DFT results

1. C, sheet, +2% uniaxial strain in its plane, at right angles to a shortest lattice vector, other dimensions held: non-SCC DFTB+LJ (tight binding) minimum optical phonon frequency ω<sub>min</sub> at the Γ point (imaginary modes negative) 841.3 cm^-1
2. Ta<sub>2</sub>NbVO<sub>10</sub> in Pm, monoclinic, +2% biaxial strain in the (100) plane: PET-OMat-S (machine-learned potential) mean atomic volume 14.3 Å3/atom
3. In<sub>2</sub>ScGa<sub>2</sub>AlN<sub>6</sub> in Cm, monoclinic, +1% uniaxial strain along [001]: GGA-PBEsol hole eff. mass (directional harmonic avg.) 1.147 m_0, strain energy 0.713 meV per atom, uniaxial tensile stress (negative in compression) 1.821 GPa
4. WHfO<sub>4</sub> in Cmmm, orthorhombic: GGA-PBE ΔE<sub>f</sub> -2.51 eV per atom
5. CdZnHf2O6 in R3: WC (remark: doubtful) hole eff. mass (directional harmonic avg.) 1.402 m_0
6. MoWS4, sheet: optB86b-vdW electron affinity 4.20 eV
7. CdZnS<sub>2</sub> in P3m1, trigonal, on the lattice of CdZnSe2: SCAN calculated smallest direct gap 1.438 eV
8. IrPt<sub>3</sub>Ni<sub>4</sub>Si<sub>8</sub> in Pm, monoclinic, +0.8% uniaxial strain along [100]: SCAN calculated bandgap energy 0.00 eV